Computed values

| crystal | symmetry | system | theory | remark | result |
|---|---|---|---|---|---|
| Sc0.5Y0.5AlO3 | Pnma | random mixed crystal | r²SCAN | - | alloy formation energy relative to the end members 19.1 meV/atom; ΔH_mix/[x(1 − x)] 0.383 eV per shared site; ρ 4.83 g cm⁻³; V/V_Vegard − 1 0.4 % |
| Y2RuZn | P4/mmm | (1 0 0) surface, top layer 2 Y, then RuZn and, on the other side, top layer RuZn, then 2 Y | r²SCAN | - | surface energy averaged over both terminations 1.61 J/m2; average tensile surface stress (τ11 + τ22)/2 0.7 N/m |
| SnP4O11 | Cmce | (010) surface, ending in Sn over 2 O | r²SCAN | - | energy of the lowest unoccupied surface state below the CBM 0.59 eV; direction-averaged surface stress (tensile positive) 0.3 N/m |
| Ba2Mg3F10 | C2/m | Ba vacancy, site 4i at 0.11 0 0.72 | r²SCAN with HSE06 band edges | further charges may be stable | unpaired-spin count for q = -1 1; unpaired-spin count for q = -2 0.00 |